Calculations on AsAuCa2O6 [No. 12] with LDA (remark: doubtful: it includes the strain energy of another functional's geometry) yield a formation energy per atom of -2.1 eV atom⁻¹.
Calculations on W replacing Sc (W_Sc) (12-fold site) in OSc4 [No. 221] (site fraction 1/32) with r²SCAN yield a N(E) within ~0.4 eV of E_F of 1.287 states/eV per atom.
With TASK, we obtain for MoS2Se2W [No. 10] a strong-absorption edge at α = 10 × 10⁴ cm⁻¹ of 2.019 eV, an optical reflectivity at a wavelength of 589 nm of 37.49 %, an index of refraction at 589 nm of 4.051, an imaginary refractive index (589 nm) of 0.638, an index of refraction at 193 nm of 2.146 and an imaginary refractive index (193 nm) of 2.448.
Calculations on BaCaIr2O8 [C2] with MACE-MPA-0 (machine-learned potential) yield a formation energy per atom of -1.6 eV atom⁻¹.
Calculations on CsLa2O4Rb [No. 187] with DSH yield a calculated largest energy gap near the Fermi level of 5.884 eV and a calculated energy separation between the highest filled and lowest empty states of 5.884 eV.
Calculations on VCrGe2O8 [Imm2] with r²SCAN yield a mean atomic volume of 9 Å³ per atom.
As measured, bulk MgB2 (P6/mmm) has a band gap of 0 eV (a metal, no gap). Calculations on the (10-11) surface of AlB2-type MgB2 [P6/mmm] (12.7 Å film) with r2SCAN+rVV10 yield a calculated bandgap energy of 0.0 eV.
With r²SCAN, we obtain for Mo substituting for Y (site 2 of 2) in YSi3 [I4/mmm] (6.25% Mo) a length of lattice vector a of 7.180 Å, a c lattice constant of 10.88 Å and a relative change in mean atomic volume of -0.757 %.
Calculations on PtSe8Sn2Ta [No. 156] with r2SCAN+rVV10 yield a N(E) within ~0.4 eV of E_F of 0.199 states/eV per atom.
With GGA-PBEsol, we obtain for Ge3OTi5 [No. 193] a N(E) within ~0.4 eV of E_F of 0.568 states/eV per atom.
With vdW-DF3-opt2, we obtain for the neutral C self-interstitial (C_i) in CHf6N [No. 163] (cell size N_atoms = 32) a N(E) within ~0.4 eV of E_F of 0.756 states/eV per atom.
Calculations on CoIrTi4 [No. 123] with PBEsol+DMFT yield a largest screened d-shell local moment in the paramagnetic phase of 0.249 μB, a largest instantaneous d-shell magnetic moment of 1.647 μB and a ratio of the quasiparticle effective mass to the band mass of 1.267.
With AM05, we obtain for the (100) surface of FePt2Ni [I-4m2] (3.7 Å film) (remark: doubtful: it includes the strain energy of another functional's geometry) a surface energy σ of 2.5 J m⁻².
Calculations on Al8Rh3Ru [No. 71] with r²SCAN yield a ρ of 6.231 g/cm³, a ⟨d_NN⟩ of 2.586 Å, a length of lattice vector a of 4.471 Å, a lattice parameter b of 8.330 Å, a c lattice constant of 8.952 Å and a Ru–neighbour distance averaged over the 14 closest atoms of 2.783 Å.
Calculations on a neutral vacancy on the Cd sublattice (V_Cd) in Cd3Zr [No. 221] (32-site supercell, μ_Cd at the Cd-rich limit) with PET-OMat-S (machine-learned potential) yield a defect formation enthalpy ΔH_f of 1.6 eV.
With r2SCAN-L, we obtain for Re replacing Rh (Re_Rh) in CsCl-type AlRh (site fraction 1/16) a N(E) within ~0.4 eV of E_F of 0.231 states/eV per atom.
Calculations on Nb14RhW [No. 65] with r²SCAN yield a length of lattice vector a of 6.515 Å, a lattice parameter b of 9.327 Å and a c lattice constant of 9.222 Å.
With LDA, we obtain for B2NP [No. 38] a mean atomic volume of 12 Å³ per atom.
With r2SCAN+rVV10, we obtain for a 2D form of Sb2SiTe4 [No. 166] (2 layers thick) an EA of 4.2 eV.
With TASK, we obtain for the (001) surface of RbLiBr2 [P4/nmm] (9.6 Å film) an ionization potential (IP) of 6.1 eV.
Calculations on CsNbTe4Tl2(100) surface [No. 121] (slab thickness = 12.3 Å) with r²SCAN yield a surface energy σ of 0.2 J m⁻².
Experiment gives undoped InSe (γ, R3m) a band gap of 1.25 eV (single crystal, 298 K, PL peak energy, exfoliated multilayer flake about 20 nm thick, photoluminescence). With HSE06+D3(BJ), we obtain for Lu substituting for In (site 1 of 2) in gamma-InSe [R3m] (1 in 14) a calculated largest energy gap near the Fermi level of 1.166 eV and a calculated energy separation between the highest filled and lowest empty states of 1.166 eV.
Calculations on Au3Bi2Sn2(110) surface [No. 12] (slab thickness = 12.1 Å) with HISS (remark: doubtful: it includes the strain energy of another functional's geometry) yield a surface energy σ of 0.6 J m⁻².
Calculations on Al3Cu3Ti2 [No. 47] with GGA-PBEsol yield a N(E) within ~0.4 eV of E_F of 0.722 states/eV per atom.
Calculations on CaSi2SrZn2(11-20) surface [No. 164] (slab thickness = 6.3 Å) with GGA-PBEsol yield a calculated bandgap energy of 0.0 eV.
Calculations on AlGa5Sb6 [No. 25] with B1WC yield a calculated largest energy gap near the Fermi level of 1.024 eV and a calculated energy separation between the highest filled and lowest empty states of 1.024 eV.
With GGA-PBEsol, we obtain for Al replacing Ge (Al_Ge) (9-fold site) in Ge4Ni4Pd3 [No. 44] (site fraction 1/12) a substitutional energy of -0.6 eV.
With r2SCAN+SOC, we obtain for Pd2PtSn3Y3(10-10) surface [No. 189] (slab thickness = 19.3 Å) a N(E) within ~0.2 eV of E_F of 0.447 states/eV per atom.
With GGA-PBEsol, we obtain for SrSiF [C2/m] a hole eff. mass (directional harmonic avg.) of 1.131 m0.
With HSE12s, we obtain for a (110) surface slab of MgZn2Zr (thickness ≈ 12 Å, Li substituted for the outermost Mg) a calculated bandgap energy of 0.0 eV.
With r²SCAN, we obtain for V4Co3Os [Im-3m] a μ_orb of the most magnetic element of 0.044 μB, a ν (Hill average) of 0.323, a longitudinal wave speed c_L in a polycrystal of 6.138 km/s, an aggregate shear-wave velocity V_S of 3.138 km/s and a θ_D from the mean sound velocity of 450.7 K.
With r²SCAN, we obtain for MgPdY(10-10) surface [No. 189] (slab thickness = 19.2 Å) a N(E) within ~0.2 eV of E_F of 0.790 states/eV per atom.